When trigonal Ta3W3S6SbTe5 [P31m, trigonal] (two dopants in close proximity) is calculated with r2SCAN+D3(BJ) (remark: doubtful: the cells may differ in a second way, such as a distortion that only some of them made, so their differences needn't come from the stated change), the defect–defect interaction energy (negative if attractive) is -0.427 eV. We ran HISS on orthorhombic Sc10TaGe5 [Amm2, orthorhombic] (intermediate defect pair) (remark: doubtful: it includes the strain energy of another functional's geometry) and found that its defect–defect interaction energy (negative if attractive) is -0.009 eV. When monoclinic W2Mo2Si6GeC9 [Cm, monoclinic] (far configuration) is calculated with PET-OMAD-S (machine-learned potential) (remark: doubtful: the cell's symmetry or starting geometry may have kept it from a lower structure), the defect–defect interaction energy (negative if attractive) is -0.030 eV. When monoclinic Mg2Ac4Ni2O11N [Pm, monoclinic] (two dopants in close proximity) is calculated with PBEsol (remark: doubtful: the reference from which the result counts may be unsound), the defect–defect interaction energy (negative if attractive) is -2.344 eV.